{"compound": "Mg3CdTe4", "space_group": "P-43m", "system": "interstitial Al, an ordered alloy, in the growth that favours it most, with chemical potentials relative to the elements of 0 eV for Al", "method": "r2SCAN+rVV10 with HSE06 band edges", "remark": "a lower state may be missing; an unsure finite-size correction; not checked against measurements", "defect formation energy ΔHD,q (q = +3, EF = EV) [eV]": -1.64}
{"compound": "the third transition state in the aqueous cleavage of the Si-N bond of Si(CH3)2(NH2)-NHSiH3 (a cluster model of SiCN) by HF2⁻ with NH4⁺", "system": "3 further explicit waters, etchant at 1 mol/L, its parts already together, associative path; at this point: Si-N breaks", "method": "B3LYP-D4/C-PCM", "distance between the central Si and the leaving N [Å]": 2.573, "absolute value of the imaginary frequency [1/cm]": 46}